r²SCAN+rVV10 gives a short-circuited Rh(111)/Hf0.5Zr0.5O2(111)/Rh(111) capacitor with the film in the ferroelectric Pca2_1 phase (6 cation planes thick, ordered alloy, fcc Rh strained to fit the film, abrupt single-domain model, polarization counted from cubic fluorite, with 1/2 F added for each outermost cation at its top interface, polarized away from the top interface) (remark: not checked against measurements; includes any change in the interface's reconstruction) an energy change from the stoichiometric interface (relative to F2 at 0 K, uncorrected) of -3.17 eV per F added.